Calculated properties

GaP, (1 1 0) face, 15.4 Å thin film by PBEsol => calculated lowest direct band-gap energy E_dir 1.607 eV; vs observed: bulk GaP (F-43m): smallest direct gap 2.88 eV (0 K)
dhcp Al (P63/mmc) by SCAN => density of states N(E) averaged over approximately EF ± 0.2 eV 0.385 states/eV per atom, average band velocity magnitude at EF 13.43 10⁵ m/s